DFT results

Calculations on Mg6SnO8 [Fm-3m] with DD-PBE0 yield a calculated min. direct gap of 6.873 eV.